Formula  Space group  Case  Theory  Remark  Calculated energy band gap [eV]
rhombohedral NiMnTe  #160  same cell size and shape as MnPdTe  DFT (r2SCAN)  doubtful: so small a gap may close between the k-points  0.0
orthorhombic AlPt2Ca2  #71  +0.75% axial strain in the [001] direction  DFT (LDA)  -  0.0
SeS  P1  +2% biaxial strain in the (001) plane  rMGGAC  -  2.5
Re3Fe2Co3  Pm  -  PBEsol+DMFT  -  0.0
monoclinic ordered Sn0.45Ge0.15Si0.4  #5  +1% axial strain in the [001] direction  hybrid DFT (HSE06)  -  0.4
monoclinic C5FeO5  #15  6 GPa  optB86b-vdW  -  3.4
orthorhombic SNF3  #62  -  HSE06+D3(BJ)  -  6.1
tetragonal AlGaPd2Sr  #119  -  r2SCAN+rVV10  -  0.0